{"compound": "a-InGaZnO4 model prepared by cooling at 270 K/ps", "system": "Zn atom (bonded to 3 O; to 4 O without the defect; 1.65 Å from the defect) at an O vacancy (charge 0; the missing O was bonded to 2 In and 2 Zn; nearest metals Zn at 1.7 Å, In at 1.9 Å, In at 2.1 Å, Zn at 2.6 Å and Zn at 3.2 Å)", "method": "HSE06 on r2SCAN geometries", "remark": "such values missed their lab check; a learned potential made the glass", "electric quadrupole interaction constant C_Q(⁶⁷Zn) [MHz]": 6.2}